Simulation summary

compound & system & functional & remark & result \\
\hline
Cr adatom on substrate-free graphene with a 5/7-ring tilt grain boundary of misorientation 21.8° & at the transition state for passing through & r2SCAN+rVV10 & - & out-of-plane distance from the center plane of the sheet 0.10 Å; Bader charge of Cr 1.26 e; Hirshfeld moment on Cr 2.50 μ_B; net spin magnetization 3.01 μ_B; nearest-neighbour Cr–C distance 1.79 Å; sheet distortion energy (E$_{dist}$) 8.21 eV \\
lone Ti atom on a substrate-free pristine 1T-PtS$_{2}$ single layer & at its deepest site & r2SCAN+rVV10 & - & out-of-plane distance from the center plane of the sheet 0.39 Å; Bader charge of Ti 1.81 e; Hirshfeld moment on Ti 0.00 μ_B; net spin magnetization 0 μ_B; nearest-neighbour Ti–S distance 2.31 Å; nearest-neighbour Ti–Pt distance 2.42 Å \\
lone Cu atom on a substrate-free pristine 1T-PtS$_{2}$ single layer & at the transition state for passing through & r2SCAN+rVV10 & - & out-of-plane distance from the center plane of the sheet 0.03 Å; Bader charge of Cu 0.57 e; Hirshfeld moment on Cu 0.00 μ_B; net spin magnetization 1 μ_B; nearest-neighbour Cu–S distance 2.12 Å; nearest-neighbour Cu–Pt distance 2.27 Å \\
lone Cd atom on a substrate-free pristine 1T-HfSe$_{2}$ single layer & at the transition state for passing through & r2SCAN+rVV10 & - & out-of-plane distance from the center plane of the sheet 0.07 Å; Bader charge of Cd 0.55 e; nearest-neighbour Cd–Se distance 2.51 Å; nearest-neighbour Cd–Hf distance 2.73 Å; sheet distortion energy (E$_{dist}$) 3.88 eV \\
single Li atom on unsupported pristine single-layer graphene at 6% equibiaxial tensile strain & at the transition state for passing through & r2SCAN+rVV10 & - & out-of-plane distance from the center plane of the sheet 0.00 Å; Bader charge of Li 0.81 e; nearest-neighbour Li–C distance 1.65 Å; sheet distortion energy (E$_{dist}$) 1.60 eV \\
single Au atom on unsupported graphene with a six-carbon hole (one ring) functionalized with H, one per rim atom on all 6 rim atoms & where it lands & r2SCAN+rVV10 & this method missed its lab check & out-of-plane distance from the center plane of the sheet 2.12 Å \\
single Sc adatom on freestanding single-layer h-BN with an B-centred tetravacancy (central B and its three neighbours removed) & where it lands & r2SCAN+rVV10 & this method missed its lab check & out-of-plane distance from the center plane of the sheet 0.01 Å \\
Fe single atom + V_S(top) + V_S(bottom), nearest pair, in free-standing 1T-PtS$_{2}$ monolayer & where it lands & r2SCAN+rVV10 & this method missed its lab check & out-of-plane distance from the center plane of the sheet 1.33 Å \\
single-atom Nb on a free-standing graphene monolayer with a C divacancy & at the transition state for passing through & r2SCAN+rVV10 & - & out-of-plane distance from the center plane of the sheet 0.17 Å; Bader charge of Nb 1.85 e; Hirshfeld moment on Nb 0.88 μ_B; net spin magnetization 1 μ_B; nearest-neighbour Nb–C distance 1.97 Å; sheet distortion energy (E$_{dist}$) 3.88 eV \\
one K atom on free-standing monolayer h-BN with a single B vacancy whose 3 rim atoms are replaced by O & where it lands & r2SCAN+rVV10 & this method missed its lab check & out-of-plane distance from the center plane of the sheet 2.43 Å \\
one Hf atom on freestanding graphene with a single C vacancy surrounded by 3 substitutional N atoms in place of its rim atoms & where it lands & r2SCAN+rVV10 & this method missed its lab check & out-of-plane distance from the center plane of the sheet 1.48 Å \\
Mo adatom on free-standing tetravacancy graphene (missing one C and its 3 nearest neighbours) & where it lands & r2SCAN+rVV10 & this method missed its lab check & out-of-plane distance from the center plane of the sheet 0.01 Å \\
Ir single atom + V_S(top) + V_S(bottom), nearest pair, in free-standing 1T-HfS$_{2}$ monolayer & at the transition state for passing through & r2SCAN+rVV10 & - & out-of-plane distance from the center plane of the sheet 0.45 Å; Bader charge of Ir -0.72 e; nearest-neighbour Ir–S distance 2.38 Å; nearest-neighbour Ir–Hf distance 2.43 Å; sheet distortion energy (E$_{dist}$) 1.52 eV \\
one W atom on free-standing monolayer 1H-MoTe2 with one Mo vacancy & where it lands & r2SCAN+rVV10 & this method missed its lab check & out-of-plane distance from the center plane of the sheet 2.73 Å \\
Mo adatom on a free-standing 1H-TaS$_{2}$ monolayer with a V_S2 column vacancy (top and bottom S of the same column missing) & where it lands & rev-vdW-DF2 & the same calculation in r2SCAN+rVV10 missed its lab check & out-of-plane distance from the center plane of the sheet 1.48 Å \\
single Mo atom on freestanding 1H-MoSe$_{2}$ monolayer with two adjacent Se column vacancies (four Se atoms missing) & at the transition state for passing through & r2SCAN+rVV10 & - & out-of-plane distance from the center plane of the sheet 1.52 Å; Bader charge of Mo 0.58 e; d(Mo-Mo)_min 2.21 Å; nearest-neighbour Mo–Se distance 2.47 Å; sheet distortion energy (E$_{dist}$) 4.09 eV \\
Nb (single atom) / free-standing pristine 1L 1H-MoTe$_{2}$ & where it lands & r2SCAN+rVV10 & this method missed its lab check & out-of-plane distance from the center plane of the sheet 3.26 Å \\
Cr on pristine free-standing 1L h-BN (single atom) & where it lands & r2SCAN+rVV10 & this method missed its lab check & out-of-plane distance from the center plane of the sheet 2.63 Å \\
single Pd atom on unsupported graphene with a six-carbon hole (one ring) functionalized with H, one per rim atom on all 6 rim atoms & at the transition state for passing through & r2SCAN+rVV10 & - & out-of-plane distance from the center plane of the sheet 0.00 Å; Bader charge of Pd 0.07 e; Hirshfeld moment on Pd 0.00 μ_B; net spin magnetization 0 μ_B; nearest-neighbour Pd–H distance 1.93 Å; sheet distortion energy (E$_{dist}$) 0.26 eV \\
single Si atom on freestanding graphene with one N-substituted nanopore (six-carbon ring removed, all 6 rim C atoms replaced) & where it lands & r2SCAN+rVV10 & - & vertical distance from the central plane of the sheet 0.00 Å; Bader charge on Si 1.35 e; magnetic moment in the PAW sphere of Si 0.00 μB; shortest guest–sheet Si–N distance 1.90 Å; maximal single-atom displacement in the host sheet 0.10 Å; total magnetic moment μ$_{tot}$ (spin contribution) 0.00 μ_B \\
one Na atom on free-standing monolayer 1H-WS2 with two neighbouring empty S columns & where it lands & r2SCAN+rVV10 & this method missed its lab check & out-of-plane distance from the center plane of the sheet 2.86 Å \\
one Ni atom on free-standing graphene with a 21.8° tilt boundary of pentagons and heptagons & where it lands & r2SCAN+rVV10 & this method missed its lab check & out-of-plane distance from the center plane of the sheet 1.32 Å \\
Sb (single atom) / free-standing pristine 1L 1H-MoSe$_{2}$ & where it lands & r2SCAN+rVV10 & this method missed its lab check & out-of-plane distance from the center plane of the sheet 4.62 Å \\
V on pristine free-standing 1L h-BN (single atom) & where it lands & r2SCAN+rVV10 & this method missed its lab check & out-of-plane distance from the center plane of the sheet 2.28 Å \\
one Pd atom on free-standing monolayer 1H-MoS2 with one Mo vacancy & at its deepest site & r2SCAN+rVV10 & - & out-of-plane distance from the center plane of the sheet 0.18 Å; Bader charge of Pd 0.37 e; Hirshfeld moment on Pd 0.00 μ_B; net spin magnetization 0 μ_B; nearest-neighbour Pd–S distance 2.32 Å; nearest-neighbour Pd–Mo distance 2.80 Å \\
single Pd atom on freestanding monolayer 1H-WSe$_{2}$ with one W and its six coordinating Se atoms removed & at the transition state for passing through & r2SCAN+rVV10 & - & out-of-plane distance from the center plane of the sheet 0.34 Å; Bader charge of Pd -0.35 e; Hirshfeld moment on Pd 0.01 μ_B; net spin magnetization 0 μ_B; nearest-neighbour Pd–W distance 2.73 Å; sheet distortion energy (E$_{dist}$) 0.26 eV \\
W (single atom) / free-standing pristine 1L 1H-WS$_{2}$ & at its deepest site & r2SCAN+rVV10 & a lower state that displaces an atom of the sheet isn't counted & out-of-plane distance from the center plane of the sheet 1.56 Å; Bader charge of W 0.87 e; Hirshfeld moment on W 0.00 μ_B; net spin magnetization 0 μ_B; nearest-neighbour W–S distance 2.29 Å; d(W-W)_min 2.34 Å \\
one carbon atom on free-standing single-layer hexagonal BN containing a single boron vacancy & where it lands & r2SCAN+rVV10 & - & vertical distance from the central plane of the sheet 0.22 Å; Bader charge on C 1.24 e; magnetic moment in the PAW sphere of C 0.40 μB; shortest guest–sheet C–N distance 1.42 Å; maximal single-atom displacement in the host sheet 0.40 Å; total magnetic moment μ$_{tot}$ (spin contribution) 1 μ_B \\
one Hf atom on free-standing pristine monolayer GaS & at the transition state for passing through & r2SCAN+rVV10 & the highest hop lies on one face, not in the crossing & out-of-plane distance from the center plane of the sheet 4.17 Å; Bader charge of Hf 0.81 e; Hirshfeld moment on Hf 2.56 μ_B; net spin magnetization 4 μ_B; nearest-neighbour Hf–S distance 2.56 Å; sheet distortion energy (E$_{dist}$) 0.20 eV \\
single Sr adatom on freestanding single-layer h-BN with an N-centred tetravacancy (central N and its three neighbours removed) & where it lands & r2SCAN+rVV10 & this method missed its lab check & out-of-plane distance from the center plane of the sheet 0.53 Å \\
one Xe atom on free-standing monolayer h-BN with a six-atom hole (one ring) whose 6 rim atoms each carry one H & at the transition state for passing through & r2SCAN+rVV10 & - & vertical distance from the central plane of the sheet 0.20 Å; in-plane offset d$_{∥}$ relative to the defect center 0.00 Å; Bader charge on Xe 0.07 e; shortest guest–sheet Xe–H distance 2.38 Å; shortest guest–sheet Xe–B distance 3.14 Å; pore dilation (average lateral displacement of the closest sheet atoms away from the guest species) 0.22 Å \\
Ti single atom + V_S(top) + V_S(bottom), nearest pair, in free-standing 1T-ZrS$_{2}$ monolayer & at its deepest site & r2SCAN+rVV10 & - & out-of-plane distance from the center plane of the sheet 2.33 Å; Bader charge of Ti 1.27 e; Hirshfeld moment on Ti 0.18 μ_B; net spin magnetization 2 μ_B; nearest-neighbour Ti–S distance 2.31 Å; nearest-neighbour Ti–Zr distance 2.95 Å \\